According to r2SCAN meta-GGA, FeCoPdNi in Pmmm, No. 47 has a near-Fermi-level density of states (DOS, window half-width ≈ 0.2 eV) of 0.586 states/eV per atom, a mean Fermi velocity ⟨v<sub>F</sub>⟩ of 3.936 10⁵ m/s, a spin polarization ratio near the Fermi energy of -49.03 % and a largest atomic spin magnetic moment of 3.354 Bohr magnetons.

At the DFT (PBEsol) level, AsTe in Fm-3m, No. 225 (-1% biaxial strain in the (001) plane) shows a near-Fermi-level density of states (DOS, window half-width ≈ 0.2 eV) of 0.510 states/eV per atom, a mean Fermi velocity ⟨v<sub>F</sub>⟩ of 15.16 10⁵ m/s, an E<sub>strain</sub> of 2.665 meV atom⁻¹ and a ⟨σ<sub>∥</sub>⟩ (tension positive) of -1.689 GPa.